corundum-type V2O3 (space group R-3c, rhombohedral), phosphorus substitutional on oxygen (P_O), substituted fraction x = 1/24
functional: PBEsol
remark: doubtful: the cell isn't fully relaxed
DOS within ~0.4 eV of EF: 0.578 states/eV per atom
DOS spin polarization near EF: 26.11 %
total magnetization of the cell: 16.34 μB
largest local spin magnetic moment μ_spin: 0.990 μB

Y2CdGe2 (space group P4/mbm, tetragonal), gold substitutional on cadmium (Au_Cd), substituted fraction x = 1/6
functional: r2SCAN
remark: doubtful: this method may have relaxed the cell to another structure than the given one
DOS within ~0.4 eV of EF: 0.304 states/eV per atom

MgLaCuZn (space group F-43m, cubic), silver substitutional on magnesium (Ag_Mg), substituted fraction x = 1/8
functional: N12
DOS within ~0.4 eV of EF: 0.612 states/eV per atom

K2NaCdF6 (space group I4/m, tetragonal), neutral fluorine vacancy (V_F) (2-fold site), 30-atom simulation cell
functional: r2SCAN
remark: doubtful: the average over energy may be far from the value at the Fermi level itself, and can even change the other way
DOS within ~0.4 eV of EF: 0.477 states/eV per atom

TiWCN (space group P3, trigonal)
functional: r²SCAN+rVV10
DOS within ~0.4 eV of EF: 0.329 states/eV per atom

VIr3 (space group Pm-3m, cubic)
functional: rev-vdW-DF2
DOS within ~0.4 eV of EF: 0.671 states/eV per atom

MoNbAs3 (space group C2/m, monoclinic), silicon substitutional on arsenic (Si_As) (next to 3 Mo and 1 Nb), substituted fraction x = 1/18
functional: PBEsol
DOS within ~0.4 eV of EF: 0.448 states/eV per atom

Ba2PdAu6Si (space group R-3m, rhombohedral), neutral barium vacancy (V_Ba), 30-atom simulation cell
functional: WC
DOS within ~0.4 eV of EF: 0.333 states/eV per atom

HfCoAl5 (space group P4/mmm, tetragonal), neutral cobalt vacancy (V_Co), 28-atom simulation cell
functional: LDA
DOS within ~0.4 eV of EF: 0.366 states/eV per atom

YPdAs2 (space group C2/m, monoclinic), gold substitutional on palladium (Au_Pd), substituted fraction x = 1/8
functional: HSE06
remark: doubtful: the cells may differ in a second way, such as a distortion that only some of them made, so their differences needn't come from the stated change
DOS within ~0.4 eV of EF: 0.423 states/eV per atom

Ba4ScNb3O12 (space group Im-3m, cubic), neutral oxygen interstitial (O_i), 40-atom simulation cell
functional: HSE06
DOS within ~0.4 eV of EF: 0.161 states/eV per atom

Ba4In2O (space group P2_1/m, monoclinic), neutral nitrogen interstitial defect (N_i), 28-atom simulation cell
functional: HSE06
DOS within ~0.4 eV of EF: 0.534 states/eV per atom

MgTi2O4 (space group I41/amd)
functional: PBEsol
DOS within ~0.4 eV of EF: 0.571 states/eV per atom

Ba6PtAs2 (space group P-1, triclinic)
functional: HSE06
DOS within ~0.4 eV of EF: 0.530 states/eV per atom

Ag9Zn2Ga (space group P4/mmm), neutral Zn vacancy, 24-atom cell
functional: r²SCAN+D4
DOS within ~0.4 eV of EF: 0.282 states/eV per atom

Pt2TeSe3 (space group Pmc2_1, orthorhombic)
functional: PBEsol
DOS within ~0.4 eV of EF: 0.363 states/eV per atom
mixing energy relative to PtTe2 and PtSe2 in the Pnma structure: -9.930 meV per atom